Simulation summary

## GaC4N2H4I3 (space group P-1)
r2SCAN+rVV10 results
energy above hull (E_hull): 204 meV per atom
E_coh: 4.24 eV atom⁻¹
ρ: 3.29 g/cc
DFT+SOC formation energy: -0.156 eV atom⁻¹